reaction Rh(CH2CHCHCH2)(Cp)* + O* → Rh(Cp)* + CH2CHCHCH2O* on Rh(111) by rev-vdW-DF2 (remark: DFT didn't follow the whole path) => breaking Rh-C bond distance at the TS 3.20 Å, C–O distance in the transition state, forming bond 2.02 Å, magnitude of the TS imaginary frequency with the slab atoms held fixed 448 1/cm, net QTAIM charge on the adsorbate in the transition state -0.74 e, zero-point energy contribution to the forward activation barrier -0.11 eV